Relaxed structures from a DFT study of Al(CH3CH(CH2)CH3)2(dmap) adsorbed on Al-terminated Ni2Al3(10-11)

They can include metastable forms and reference structures, such as a clean host or a free molecule. Learned potentials proposed many of the starting structures, and made any amorphous part.

A slab (Al97C13H30NNi48O), relaxed in rev-vdW-DF2 with the first 80 atoms held:
190
Lattice="14.4624 0 0 -5.5086 13.3723 0 0 0 27.5" pbc="T T F"
Al 3.022 0.398 6
Al 11.372 2.069 6
Al 5.26 3.741 6
Al -0.852 5.412 6
Al 7.498 7.084 6
Al 1.386 8.755 6
Al 9.737 10.427 6
Al 3.625 12.099 6
Al 5.679 1.039 6.107
Al 8.526 1.554 6.054
Al -0.432 2.711 6.107
Al 2.414 3.226 6.054
Al 7.918 4.382 6.107
Al 10.764 4.897 6.054
Al 1.806 6.054 6.107
Al 4.652 6.569 6.054
Al 10.156 7.725 6.107
Al -1.46 8.24 6.054
Al 4.044 9.397 6.107
Al 6.891 9.912 6.054
Al -2.068 11.068 6.107
Al 0.779 11.583 6.054
Al 6.283 12.74 6.107
Al -5.333 13.255 6.054
Ni 1.365 1.507 7.418
Ni 9.716 3.178 7.418
Ni 3.604 4.85 7.418
Ni -2.508 6.521 7.418
Ni 5.842 8.193 7.418
Ni -0.27 9.864 7.418
Ni 8.081 11.536 7.418
Ni 1.969 13.207 7.418
Ni 10.133 0.478 7.528
Ni 4.022 2.149 7.528
Ni 12.372 3.821 7.528
Ni 6.26 5.492 7.528
Ni 0.148 7.164 7.528
Ni 8.498 8.835 7.528
Ni 2.386 10.507 7.528
Ni -3.725 12.178 7.528
Al 5.819 0.945 8.839
Al -0.292 2.617 8.839
Al 8.058 4.288 8.839
Al 1.946 5.96 8.839
Al 10.296 7.631 8.839
Al 4.184 9.303 8.839
Al -1.928 10.974 8.839
Al 6.423 12.646 8.839
Al 2.973 0.43 8.892
Al 8.477 1.587 8.946
Al 11.324 2.102 8.892
Al 2.365 3.258 8.946
Al 5.212 3.773 8.892
Al 10.716 4.929 8.946
Al -0.9 5.445 8.892
Al 4.604 6.601 8.946
Al 7.45 7.116 8.892
Al -1.508 8.273 8.946
Al 1.338 8.788 8.892
Al 6.843 9.944 8.946
Al 9.689 10.459 8.892
Al 0.73 11.616 8.946
Al 3.577 12.131 8.892
Al -5.381 13.287 8.946
Ni 10.275 0.383 10.257
Ni 4.163 2.054 10.257
Ni 12.514 3.726 10.257
Ni 6.402 5.397 10.257
Ni 0.29 7.069 10.257
Ni 8.64 8.74 10.257
Ni 2.529 10.412 10.257
Ni -3.583 12.083 10.257
Ni 12.932 1.025 10.366
Ni 6.82 2.696 10.366
Ni 0.708 4.368 10.366
Ni 9.058 6.04 10.366
Ni 2.946 7.711 10.366
Ni -3.166 9.383 10.366
Ni 5.185 11.054 10.366
Ni -0.927 12.726 10.366
Al 8.596 1.503 11.634
Al 2.482 3.16 11.636
Al 4.734 6.515 11.64
Al -1.388 8.187 11.635
Al -5.254 13.225 11.63
Al 5.791 0.972 11.727
Al 8.026 4.302 11.718
Al 10.858 4.839 11.662
Al 1.946 5.949 11.681
Al 10.263 7.663 11.735
Al 4.138 9.331 11.736
Al 6.978 9.855 11.657
Al -1.953 10.982 11.716
Al 0.867 11.524 11.657
Al 6.43 12.658 11.69
Al 2.943 0.448 11.785
Al 11.273 2.115 11.761
Al -0.363 2.664 11.797
Al 5.173 3.794 11.786
Al -0.924 5.479 11.774
Al 7.41 7.141 11.766
Al 1.296 8.806 11.782
Al 9.655 10.494 11.781
Al 3.545 12.163 11.779
Ni 7.024 2.571 13.229
Ni 9.211 5.937 13.157
Ni 3.124 7.592 13.21
Ni -2.968 9.235 13.237
Ni 5.344 10.949 13.178
Ni -0.763 12.614 13.167
Ni 13.164 0.92 13.292
Ni 1.302 1.549 13.268
Ni 9.637 3.243 13.266
Ni 0.895 4.208 13.264
Ni 3.516 4.923 13.266
Ni -2.587 6.557 13.261
Ni 5.768 8.249 13.262
Ni -0.362 9.919 13.284
Ni 7.976 11.589 13.28
Ni 1.889 13.266 13.28
Al -4.949 12.976 14.338
Al 8.936 1.306 14.381
Al 11.512 2.237 14.431
Al 2.747 3.023 14.375
Al 1.599 6.177 14.363
Al 4.945 6.386 14.409
Al -1.056 7.939 14.379
Al 6.075 12.885 14.366
Al 3.085 0.393 14.513
Al 5.639 1.076 14.5
Al 5.3 3.74 14.506
Al 7.864 4.444 14.49
Al 10.884 4.815 14.513
Al -0.944 5.216 14.45
Al 7.546 7.117 14.479
Al 10.152 7.703 14.534
Al 1.462 8.848 14.49
Al 4.052 9.398 14.528
Al 7.08 9.777 14.472
Al 9.704 10.319 14.492
Al -2.174 11.124 14.468
Al 0.941 11.473 14.475
Al 3.569 11.997 14.497
Al -0.268 2.623 14.789
H 12.986 0.175 16.466
H 2.48 4.893 16.639
O 0.063 2.52 16.72
H 1.253 6.169 16.771
H 0.918 0.644 16.9
H 11.921 4.906 17.172
H 3.316 7.704 17.25
H 2.69 2.122 17.325
C 1.767 5.367 17.346
H 4.402 6.287 17.296
C 0.151 1.245 17.431
C 13.295 0.495 17.47
H -0.998 6.84 17.507
H -2.696 7.353 17.627
Al 0.373 4.017 17.81
H 12.499 1.13 17.889
C 3.714 6.906 17.899
C -1.919 6.733 18.104
H 7.892 12.964 18.092
C 12.096 5.274 18.206
C 2.795 2.399 18.385
H 3.433 3.289 18.449
H 9.985 5.789 18.461
C 2.57 6.06 18.47
H 4.306 7.382 18.697
H 1.193 7.716 18.76
C 0.595 1.496 18.878
H 3.275 1.563 18.922
C -1.281 4.386 18.851
C 10.76 5.176 18.949
N 1.465 2.688 18.979
H 10.399 4.136 18.98
H 12.721 3.404 19.082
H 3.04 5.288 19.11
H -1.721 7.151 19.106
H 1.112 0.601 19.271
C 1.668 6.922 19.359
H -0.288 1.684 19.506
H -1.026 4.825 19.838
H 0.861 6.335 19.825
H 10.869 5.528 19.989
H 2.247 7.407 20.16
C 1.615 3.075 20.4
H 2.25 3.966 20.472
H 0.629 3.302 20.824
H 2.08 2.255 20.973

A slab (Al97C13H30NNi48O), relaxed in rev-vdW-DF2 with the first 80 atoms held:
190
Lattice="14.4624 0 0 -5.5086 13.3723 0 0 0 27.5" pbc="T T F"
Al 3.022 0.398 6
Al 11.372 2.069 6
Al 5.26 3.741 6
Al -0.852 5.412 6
Al 7.498 7.084 6
Al 1.386 8.755 6
Al 9.737 10.427 6
Al 3.625 12.099 6
Al 5.679 1.039 6.107
Al 8.526 1.554 6.054
Al -0.432 2.711 6.107
Al 2.414 3.226 6.054
Al 7.918 4.382 6.107
Al 10.764 4.897 6.054
Al 1.806 6.054 6.107
Al 4.652 6.569 6.054
Al 10.156 7.725 6.107
Al -1.46 8.24 6.054
Al 4.044 9.397 6.107
Al 6.891 9.912 6.054
Al -2.068 11.068 6.107
Al 0.779 11.583 6.054
Al 6.283 12.74 6.107
Al -5.333 13.255 6.054
Ni 1.365 1.507 7.418
Ni 9.716 3.178 7.418
Ni 3.604 4.85 7.418
Ni -2.508 6.521 7.418
Ni 5.842 8.193 7.418
Ni -0.27 9.864 7.418
Ni 8.081 11.536 7.418
Ni 1.969 13.207 7.418
Ni 10.133 0.478 7.528
Ni 4.022 2.149 7.528
Ni 12.372 3.821 7.528
Ni 6.26 5.492 7.528
Ni 0.148 7.164 7.528
Ni 8.498 8.835 7.528
Ni 2.386 10.507 7.528
Ni -3.725 12.178 7.528
Al 5.819 0.945 8.839
Al -0.292 2.617 8.839
Al 8.058 4.288 8.839
Al 1.946 5.96 8.839
Al 10.296 7.631 8.839
Al 4.184 9.303 8.839
Al -1.928 10.974 8.839
Al 6.423 12.646 8.839
Al 2.973 0.43 8.892
Al 8.477 1.587 8.946
Al 11.324 2.102 8.892
Al 2.365 3.258 8.946
Al 5.212 3.773 8.892
Al 10.716 4.929 8.946
Al -0.9 5.445 8.892
Al 4.604 6.601 8.946
Al 7.45 7.116 8.892
Al -1.508 8.273 8.946
Al 1.338 8.788 8.892
Al 6.843 9.944 8.946
Al 9.689 10.459 8.892
Al 0.73 11.616 8.946
Al 3.577 12.131 8.892
Al -5.381 13.287 8.946
Ni 10.275 0.383 10.257
Ni 4.163 2.054 10.257
Ni 12.514 3.726 10.257
Ni 6.402 5.397 10.257
Ni 0.29 7.069 10.257
Ni 8.64 8.74 10.257
Ni 2.529 10.412 10.257
Ni -3.583 12.083 10.257
Ni 12.932 1.025 10.366
Ni 6.82 2.696 10.366
Ni 0.708 4.368 10.366
Ni 9.058 6.04 10.366
Ni 2.946 7.711 10.366
Ni -3.166 9.383 10.366
Ni 5.185 11.054 10.366
Ni -0.927 12.726 10.366
Al 8.61 1.5 11.644
Al 2.487 3.174 11.643
Al 10.85 4.839 11.649
Al -1.381 8.188 11.648
Al 6.963 9.856 11.639
Al 0.86 11.53 11.647
Al 5.8 0.961 11.711
Al -0.328 2.643 11.734
Al 5.153 3.799 11.748
Al 8.005 4.321 11.749
Al 1.932 5.968 11.708
Al 4.753 6.511 11.704
Al 10.273 7.649 11.714
Al 4.155 9.323 11.729
Al -1.964 10.998 11.729
Al 6.399 12.662 11.715
Al -5.246 13.198 11.651
Al 2.944 0.455 11.785
Al 11.291 2.121 11.774
Al -0.935 5.475 11.782
Al 7.412 7.153 11.762
Al 1.299 8.813 11.773
Al 9.652 10.48 11.784
Al 3.54 12.155 11.784
Ni 13.112 0.91 13.19
Ni 7.008 2.584 13.189
Ni 0.884 4.24 13.207
Ni 9.226 5.917 13.166
Ni 3.096 7.606 13.183
Ni -2.994 9.259 13.213
Ni 5.373 10.937 13.197
Ni -0.751 12.617 13.204
Ni 1.298 1.565 13.281
Ni 9.651 3.224 13.265
Ni 3.537 4.961 13.332
Ni -2.607 6.581 13.288
Ni 5.733 8.218 13.321
Ni -0.359 9.922 13.271
Ni 7.994 11.583 13.289
Ni 1.879 13.277 13.283
Al 8.803 1.376 14.439
Al 2.769 3.03 14.393
Al 5.374 3.876 14.405
Al 1.672 6.128 14.434
Al 7.429 6.936 14.438
Al -1.181 8.046 14.429
Al 7.213 9.66 14.393
Al 1.031 11.423 14.432
Al -5.093 13.095 14.447
Al 3.028 0.358 14.507
Al 5.571 1.154 14.455
Al 11.418 2.083 14.487
Al -0.458 2.724 14.518
Al 10.975 4.75 14.46
Al -0.875 5.357 14.494
Al 10.001 7.785 14.461
Al 1.403 8.772 14.48
Al 3.972 9.459 14.479
Al 9.777 10.441 14.498
Al -2.105 11.095 14.504
Al 3.639 12.087 14.497
Al 6.21 12.797 14.463
Al 7.967 4.358 14.578
Al 4.702 6.562 14.728
H 5.95 10.024 16.502
O 4.544 6.682 16.645
H 4.701 4.617 16.765
H 2.345 5.051 16.997
H 7.073 8.771 17.041
H 6.633 12.231 17.321
C 4.415 5.46 17.429
H 2.254 8.45 17.427
C 6.245 9.42 17.388
H 0.747 10.364 17.454
H 8.69 10.786 17.567
Al 4.707 8.194 17.744
H 3.158 10.853 17.76
C 2.982 5.228 17.879
H 6.463 5.453 17.977
H 5.117 11.827 18.148
C 2.882 8.773 18.283
C 6.211 11.812 18.253
H 2.553 6.083 18.418
C 1.148 10.623 18.448
H 2.927 4.331 18.516
C 5.495 5.537 18.497
C 2.636 10.269 18.544
C 6.755 10.4 18.48
C 8.286 10.438 18.533
H 0.974 11.699 18.614
H 7.512 7.276 18.737
H 8.719 9.443 18.725
H 2.486 8.204 19.148
H 6.489 12.489 19.076
H 5.418 4.711 19.225
N 5.483 6.858 19.204
H 0.565 10.061 19.197
H 8.644 11.125 19.317
H 6.398 10.075 19.48
C 6.872 7.182 19.622
C 3.189 10.685 19.909
H 4.259 10.442 20.011
H 3.077 11.767 20.081
H 3.625 6.479 20.174
H 6.879 8.13 20.174
H 7.265 6.382 20.272
C 4.639 6.804 20.425
H 2.647 10.16 20.715
H 4.586 7.803 20.875
H 5.076 6.098 21.152

A slab (Al97C13H30NNi48O), relaxed in rev-vdW-DF2 with the first 80 atoms held:
190
Lattice="14.4624 0 0 -5.5086 13.3723 0 0 0 27.5" pbc="T T F"
Al 3.022 0.398 6
Al 11.372 2.069 6
Al 5.26 3.741 6
Al -0.852 5.412 6
Al 7.498 7.084 6
Al 1.386 8.755 6
Al 9.737 10.427 6
Al 3.625 12.099 6
Al 5.679 1.039 6.107
Al 8.526 1.554 6.054
Al -0.432 2.711 6.107
Al 2.414 3.226 6.054
Al 7.918 4.382 6.107
Al 10.764 4.897 6.054
Al 1.806 6.054 6.107
Al 4.652 6.569 6.054
Al 10.156 7.725 6.107
Al -1.46 8.24 6.054
Al 4.044 9.397 6.107
Al 6.891 9.912 6.054
Al -2.068 11.068 6.107
Al 0.779 11.583 6.054
Al 6.283 12.74 6.107
Al -5.333 13.255 6.054
Ni 1.365 1.507 7.418
Ni 9.716 3.178 7.418
Ni 3.604 4.85 7.418
Ni -2.508 6.521 7.418
Ni 5.842 8.193 7.418
Ni -0.27 9.864 7.418
Ni 8.081 11.536 7.418
Ni 1.969 13.207 7.418
Ni 10.133 0.478 7.528
Ni 4.022 2.149 7.528
Ni 12.372 3.821 7.528
Ni 6.26 5.492 7.528
Ni 0.148 7.164 7.528
Ni 8.498 8.835 7.528
Ni 2.386 10.507 7.528
Ni -3.725 12.178 7.528
Al 5.819 0.945 8.839
Al -0.292 2.617 8.839
Al 8.058 4.288 8.839
Al 1.946 5.96 8.839
Al 10.296 7.631 8.839
Al 4.184 9.303 8.839
Al -1.928 10.974 8.839
Al 6.423 12.646 8.839
Al 2.973 0.43 8.892
Al 8.477 1.587 8.946
Al 11.324 2.102 8.892
Al 2.365 3.258 8.946
Al 5.212 3.773 8.892
Al 10.716 4.929 8.946
Al -0.9 5.445 8.892
Al 4.604 6.601 8.946
Al 7.45 7.116 8.892
Al -1.508 8.273 8.946
Al 1.338 8.788 8.892
Al 6.843 9.944 8.946
Al 9.689 10.459 8.892
Al 0.73 11.616 8.946
Al 3.577 12.131 8.892
Al -5.381 13.287 8.946
Ni 10.275 0.383 10.257
Ni 4.163 2.054 10.257
Ni 12.514 3.726 10.257
Ni 6.402 5.397 10.257
Ni 0.29 7.069 10.257
Ni 8.64 8.74 10.257
Ni 2.529 10.412 10.257
Ni -3.583 12.083 10.257
Ni 12.932 1.025 10.366
Ni 6.82 2.696 10.366
Ni 0.708 4.368 10.366
Ni 9.058 6.04 10.366
Ni 2.946 7.711 10.366
Ni -3.166 9.383 10.366
Ni 5.185 11.054 10.366
Ni -0.927 12.726 10.366
Al 8.606 1.485 11.645
Al 10.841 4.844 11.638
Al 4.718 6.517 11.646
Al 6.97 9.852 11.648
Al 0.864 11.548 11.628
Al 2.898 0.469 11.704
Al -0.288 2.63 11.701
Al 2.505 3.183 11.701
Al 5.168 3.825 11.728
Al 8.05 4.297 11.694
Al 10.261 7.648 11.717
Al -1.371 8.178 11.66
Al 1.3 8.833 11.74
Al 4.163 9.306 11.711
Al -1.954 10.999 11.708
Al 6.382 12.672 11.731
Al -5.261 13.199 11.653
Al 5.736 0.992 11.79
Al 11.288 2.132 11.781
Al -0.947 5.458 11.759
Al 1.887 5.997 11.792
Al 7.413 7.131 11.793
Al 9.649 10.486 11.775
Al 3.544 12.145 11.786
Ni 13.093 0.912 13.196
Ni 6.993 2.569 13.165
Ni 9.259 5.921 13.221
Ni -3.015 9.277 13.156
Ni -0.359 9.917 13.245
Ni 5.359 10.937 13.193
Ni -0.725 12.585 13.201
Ni 1.282 1.594 13.3
Ni 9.631 3.242 13.278
Ni 0.922 4.272 13.312
Ni 3.509 4.865 13.325
Ni -2.59 6.59 13.258
Ni 3.134 7.557 13.264
Ni 5.755 8.252 13.29
Ni 8.003 11.598 13.274
Ni 1.891 13.253 13.284
Al 3.073 0.405 14.339
Al 8.731 1.417 14.446
Al -0.601 2.824 14.4
Al 5.244 3.62 14.378
Al 7.793 4.456 14.402
Al 11.131 4.676 14.395
Al -0.753 5.554 14.425
Al 5.016 6.303 14.376
Al 1.31 8.626 14.394
Al 3.9 9.487 14.425
Al 7.147 9.752 14.438
Al 1.113 11.334 14.397
Al -5.061 13.1 14.432
Al 11.336 2.003 14.5
Al 7.548 7.104 14.515
Al 10.116 7.778 14.493
Al -1.319 8.159 14.499
Al 9.763 10.437 14.493
Al -2.133 11.107 14.459
Al 3.682 12.137 14.507
Al 6.263 12.753 14.516
Al 5.708 0.997 14.667
Al 2.577 3.078 14.67
Al 1.923 6.017 14.759
O 2.871 2.882 16.515
H 0.225 3.671 16.822
H 7.709 2.382 16.881
H 4.031 7.083 16.914
H 2.618 8.179 16.888
H -0.439 11.549 16.93
H -2.744 13.028 16.93
Al 4.356 1.696 16.971
H 6.082 4.307 17.037
N 2.135 6.11 17.036
H 8.51 3.946 17.231
H 0.467 7.403 17.198
C 3.029 7.263 17.334
H 0.065 5.686 17.375
H 3.814 4.942 17.513
C 7.807 3.192 17.627
C 2.247 3.524 17.649
C 0.809 6.45 17.621
H 0.594 2.157 17.683
C 0.754 3.245 17.689
C 3.302 0.159 17.758
C 2.749 4.963 17.788
C -0.233 11.925 17.95
H 0.525 12.723 17.863
C 6.441 3.793 17.956
C 5.451 2.682 18.347
H 2.491 0.62 18.361
H 3.118 7.397 18.427
H 8.261 2.749 18.53
H 2.679 3.03 18.539
H 0.213 11.098 18.526
H 0.303 3.655 18.606
C -1.514 12.446 18.608
H 7.29 5.664 18.718
H 0.9 6.543 18.718
H -2.205 11.583 18.695
H 6.006 1.9 18.899
H 2.694 5.233 18.861
C 6.59 4.872 19.034
H 4.728 3.071 19.093
H 5.622 5.348 19.261
H 4.979 0.407 20.036
H 6.971 4.432 19.971
C -1.229 12.929 20.033
H -2.156 13.255 20.531
H -0.783 12.127 20.642

A slab (Al97C13H30NNi48O), relaxed in rev-vdW-DF2 with the first 80 atoms held:
190
Lattice="14.4624 0 0 -5.5086 13.3723 0 0 0 27.5" pbc="T T F"
Al 3.022 0.398 6
Al 11.372 2.069 6
Al 5.26 3.741 6
Al -0.852 5.412 6
Al 7.498 7.084 6
Al 1.386 8.755 6
Al 9.737 10.427 6
Al 3.625 12.099 6
Al 5.679 1.039 6.107
Al 8.526 1.554 6.054
Al -0.432 2.711 6.107
Al 2.414 3.226 6.054
Al 7.918 4.382 6.107
Al 10.764 4.897 6.054
Al 1.806 6.054 6.107
Al 4.652 6.569 6.054
Al 10.156 7.725 6.107
Al -1.46 8.24 6.054
Al 4.044 9.397 6.107
Al 6.891 9.912 6.054
Al -2.068 11.068 6.107
Al 0.779 11.583 6.054
Al 6.283 12.74 6.107
Al -5.333 13.255 6.054
Ni 1.365 1.507 7.418
Ni 9.716 3.178 7.418
Ni 3.604 4.85 7.418
Ni -2.508 6.521 7.418
Ni 5.842 8.193 7.418
Ni -0.27 9.864 7.418
Ni 8.081 11.536 7.418
Ni 1.969 13.207 7.418
Ni 10.133 0.478 7.528
Ni 4.022 2.149 7.528
Ni 12.372 3.821 7.528
Ni 6.26 5.492 7.528
Ni 0.148 7.164 7.528
Ni 8.498 8.835 7.528
Ni 2.386 10.507 7.528
Ni -3.725 12.178 7.528
Al 5.819 0.945 8.839
Al -0.292 2.617 8.839
Al 8.058 4.288 8.839
Al 1.946 5.96 8.839
Al 10.296 7.631 8.839
Al 4.184 9.303 8.839
Al -1.928 10.974 8.839
Al 6.423 12.646 8.839
Al 2.973 0.43 8.892
Al 8.477 1.587 8.946
Al 11.324 2.102 8.892
Al 2.365 3.258 8.946
Al 5.212 3.773 8.892
Al 10.716 4.929 8.946
Al -0.9 5.445 8.892
Al 4.604 6.601 8.946
Al 7.45 7.116 8.892
Al -1.508 8.273 8.946
Al 1.338 8.788 8.892
Al 6.843 9.944 8.946
Al 9.689 10.459 8.892
Al 0.73 11.616 8.946
Al 3.577 12.131 8.892
Al -5.381 13.287 8.946
Ni 10.275 0.383 10.257
Ni 4.163 2.054 10.257
Ni 12.514 3.726 10.257
Ni 6.402 5.397 10.257
Ni 0.29 7.069 10.257
Ni 8.64 8.74 10.257
Ni 2.529 10.412 10.257
Ni -3.583 12.083 10.257
Ni 12.932 1.025 10.366
Ni 6.82 2.696 10.366
Ni 0.708 4.368 10.366
Ni 9.058 6.04 10.366
Ni 2.946 7.711 10.366
Ni -3.166 9.383 10.366
Ni 5.185 11.054 10.366
Ni -0.927 12.726 10.366
Al 10.847 4.849 11.644
Al 4.723 6.518 11.633
Al 0.856 11.53 11.645
Al -5.266 13.199 11.64
Al 5.779 0.968 11.732
Al 8.605 1.497 11.65
Al -0.323 2.634 11.724
Al 2.499 3.167 11.65
Al 8.041 4.304 11.704
Al 1.909 5.987 11.737
Al -1.372 8.183 11.651
Al 4.182 9.304 11.695
Al 6.994 9.854 11.71
Al -1.95 10.991 11.716
Al 2.934 0.45 11.777
Al 11.283 2.134 11.771
Al 5.181 3.797 11.783
Al -0.933 5.464 11.772
Al 7.392 7.141 11.759
Al 10.242 7.666 11.75
Al 1.308 8.817 11.786
Al 9.651 10.497 11.761
Al 3.537 12.15 11.777
Al 6.376 12.678 11.757
Ni 13.117 0.904 13.202
Ni 6.988 2.591 13.194
Ni 0.884 4.25 13.188
Ni 9.244 5.934 13.196
Ni 3.133 7.579 13.217
Ni -2.998 9.261 13.166
Ni 5.337 10.952 13.18
Ni -0.747 12.594 13.22
Ni 1.278 1.549 13.286
Ni 9.618 3.256 13.28
Ni 3.536 4.902 13.275
Ni -2.57 6.564 13.262
Ni 5.773 8.314 13.331
Ni -0.365 9.922 13.292
Ni 7.969 11.553 13.323
Ni 1.883 13.266 13.267
Al 5.058 6.338 14.348
Al 8.748 1.421 14.442
Al 2.642 3.067 14.445
Al 7.779 4.519 14.437
Al 11.045 4.713 14.433
Al 7.625 7.261 14.423
Al 3.875 9.51 14.395
Al 9.654 10.266 14.432
Al 1.105 11.367 14.415
Al -5.02 13.004 14.396
Al 3.064 0.41 14.482
Al 5.652 1.054 14.509
Al 11.37 2.04 14.468
Al -0.504 2.758 14.486
Al 5.251 3.676 14.507
Al -0.805 5.421 14.485
Al 1.789 6.054 14.52
Al -1.256 8.094 14.464
Al 1.354 8.675 14.497
Al -2.226 11.125 14.461
Al 3.679 12.165 14.487
Al 10.222 7.693 14.582
Al 6.258 12.777 14.554
Al 6.907 9.924 14.777
H 4.872 8.002 16.497
O 6.724 10.078 16.697
H 9.126 12.469 16.75
H 13.474 0.441 16.759
H 7.279 8.125 17.072
H 2.049 0.599 17.414
H 9.506 0.948 17.426
H 0.943 1.991 17.393
C 8.386 13.005 17.389
C 5.169 8.328 17.505
C 6.586 8.871 17.511
H 9.181 9.635 17.515
Al 6.915 11.669 17.704
H 4.408 11.782 17.658
H 11.224 1.208 17.765
H 4.456 9.092 17.851
C 1.343 1.18 18.028
C 10.238 1.09 18.24
H 5.103 7.451 18.171
C 5.108 11.963 18.502
C 0.201 0.302 18.551
C 9.236 9.999 18.552
H 9.887 10.88 18.579
H 9.992 2.032 18.756
H 1.908 1.644 18.853
H 13.267 1.937 18.867
C 6.993 9.177 18.963
N 7.88 10.358 19.038
H 2.543 12.94 19.006
H 9.667 9.204 19.186
H 4.905 11.124 19.2
H -4.838 12.89 19.176
C 4.685 13.269 19.196
C 13.742 1.13 19.449
H 7.484 8.295 19.414
H 6.097 9.405 19.558
C 3.28 13.142 19.8
H 12.935 0.524 19.888
H 10.891 0.102 20.031
H 8.485 0.695 20.316
H -0.158 1.597 20.272
C 7.944 10.839 20.436
H 8.623 11.696 20.499
H 3.228 12.314 20.524
H 6.942 11.151 20.759
H 8.309 10.04 21.104

A slab (Al97C13H30NNi48O), relaxed in rev-vdW-DF2 with the first 80 atoms held:
190
Lattice="14.4624 0 0 -5.5086 13.3723 0 0 0 27.5" pbc="T T F"
Al 3.022 0.398 6
Al 11.372 2.069 6
Al 5.26 3.741 6
Al -0.852 5.412 6
Al 7.498 7.084 6
Al 1.386 8.755 6
Al 9.737 10.427 6
Al 3.625 12.099 6
Al 5.679 1.039 6.107
Al 8.526 1.554 6.054
Al -0.432 2.711 6.107
Al 2.414 3.226 6.054
Al 7.918 4.382 6.107
Al 10.764 4.897 6.054
Al 1.806 6.054 6.107
Al 4.652 6.569 6.054
Al 10.156 7.725 6.107
Al -1.46 8.24 6.054
Al 4.044 9.397 6.107
Al 6.891 9.912 6.054
Al -2.068 11.068 6.107
Al 0.779 11.583 6.054
Al 6.283 12.74 6.107
Al -5.333 13.255 6.054
Ni 1.365 1.507 7.418
Ni 9.716 3.178 7.418
Ni 3.604 4.85 7.418
Ni -2.508 6.521 7.418
Ni 5.842 8.193 7.418
Ni -0.27 9.864 7.418
Ni 8.081 11.536 7.418
Ni 1.969 13.207 7.418
Ni 10.133 0.478 7.528
Ni 4.022 2.149 7.528
Ni 12.372 3.821 7.528
Ni 6.26 5.492 7.528
Ni 0.148 7.164 7.528
Ni 8.498 8.835 7.528
Ni 2.386 10.507 7.528
Ni -3.725 12.178 7.528
Al 5.819 0.945 8.839
Al -0.292 2.617 8.839
Al 8.058 4.288 8.839
Al 1.946 5.96 8.839
Al 10.296 7.631 8.839
Al 4.184 9.303 8.839
Al -1.928 10.974 8.839
Al 6.423 12.646 8.839
Al 2.973 0.43 8.892
Al 8.477 1.587 8.946
Al 11.324 2.102 8.892
Al 2.365 3.258 8.946
Al 5.212 3.773 8.892
Al 10.716 4.929 8.946
Al -0.9 5.445 8.892
Al 4.604 6.601 8.946
Al 7.45 7.116 8.892
Al -1.508 8.273 8.946
Al 1.338 8.788 8.892
Al 6.843 9.944 8.946
Al 9.689 10.459 8.892
Al 0.73 11.616 8.946
Al 3.577 12.131 8.892
Al -5.381 13.287 8.946
Ni 10.275 0.383 10.257
Ni 4.163 2.054 10.257
Ni 12.514 3.726 10.257
Ni 6.402 5.397 10.257
Ni 0.29 7.069 10.257
Ni 8.64 8.74 10.257
Ni 2.529 10.412 10.257
Ni -3.583 12.083 10.257
Ni 12.932 1.025 10.366
Ni 6.82 2.696 10.366
Ni 0.708 4.368 10.366
Ni 9.058 6.04 10.366
Ni 2.946 7.711 10.366
Ni -3.166 9.383 10.366
Ni 5.185 11.054 10.366
Ni -0.927 12.726 10.366
Al 8.619 1.514 11.638
Al 2.511 3.173 11.637
Al 4.74 6.514 11.649
Al 6.964 9.856 11.645
Al 0.854 11.531 11.65
Al 5.793 0.961 11.717
Al -0.3 2.627 11.687
Al 8.032 4.309 11.732
Al 10.85 4.826 11.688
Al -0.959 5.48 11.726
Al 1.903 5.993 11.734
Al 10.304 7.623 11.68
Al -1.367 8.172 11.71
Al 4.161 9.321 11.714
Al -1.954 10.99 11.729
Al 6.395 12.66 11.713
Al -5.251 13.196 11.656
Al 2.934 0.453 11.778
Al 11.298 2.123 11.834
Al 5.186 3.797 11.774
Al 7.419 7.145 11.785
Al 1.293 8.828 11.756
Al 9.644 10.478 11.774
Al 3.538 12.155 11.778
Ni 0.913 4.251 13.147
Ni 13.1 0.935 13.179
Ni 6.995 2.569 13.186
Ni 9.225 5.916 13.207
Ni 3.11 7.589 13.181
Ni -3.007 9.288 13.206
Ni 5.363 10.929 13.22
Ni -0.751 12.61 13.198
Ni 1.277 1.575 13.28
Ni 9.661 3.26 13.291
Ni 3.544 4.896 13.26
Ni -2.608 6.599 13.301
Ni 5.741 8.249 13.287
Ni 7.983 11.605 13.273
Ni 1.875 13.253 13.283
Ni -0.4 9.865 13.355
Al 8.798 1.388 14.405
Al -0.536 2.833 14.414
Al 2.683 3.057 14.433
Al -0.775 5.492 14.356
Al 9.971 7.844 14.358
Al 1.306 8.607 14.42
Al 7.196 9.701 14.414
Al 1.068 11.347 14.414
Al 3.023 0.391 14.491
Al 5.611 1.086 14.48
Al 5.303 3.744 14.483
Al 7.899 4.37 14.517
Al 1.818 6.017 14.54
Al 4.857 6.416 14.46
Al 7.457 7.003 14.499
Al 3.901 9.453 14.457
Al 9.76 10.494 14.477
Al -2.126 11.138 14.485
Al 3.645 12.096 14.483
Al 6.206 12.82 14.465
Al -5.132 13.135 14.456
Al 11.396 2.078 14.624
Al 10.984 4.806 14.614
Al -1.434 8.126 14.733
H 10.591 6.928 16.432
O 11.039 4.933 16.489
H 8.836 1.347 16.594
H -1.265 5.987 17.005
N -1.625 8.059 16.959
Al 11.376 3.146 17.125
H -3.584 8.908 17.095
C 11.042 6.212 17.156
H 0.441 7.622 17.193
H 0.036 9.364 17.179
H -2.246 10.069 17.191
H -0.748 2.226 17.399
C -1.985 6.687 17.459
C -0.286 8.374 17.528
C -2.575 9.066 17.497
H 10.693 0.134 17.715
C 8.911 1.396 17.719
H -0.707 3.955 17.654
H 8.972 3.542 17.838
H 3.655 12.6 17.82
H 6.946 0.45 17.917
H 6.899 2.233 17.871
C -1.252 3.04 17.96
C 9.678 0.148 18.144
C 9.646 2.693 18.062
H 9.12 5.89 18.089
C 7.471 1.366 18.237
C 10.142 6.171 18.379
H -1.811 6.68 18.552
H -0.341 8.374 18.631
H -2.596 9.014 18.601
H 10.107 7.16 18.859
H 10.513 5.446 19.119
H 9.77 0.115 19.242
H 9.806 2.724 19.159
H 13.347 0.616 19.269
H 7.462 1.395 19.339
C -1.02 2.788 19.461
H 0.073 2.79 19.647
H 11.819 1.368 19.776
C 12.913 1.417 19.887
H -1.235 4.883 20.049
H 11.741 3.912 20.232
C 12.839 3.892 20.332
H 13.154 1.203 20.94
H -1.393 3.735 21.398
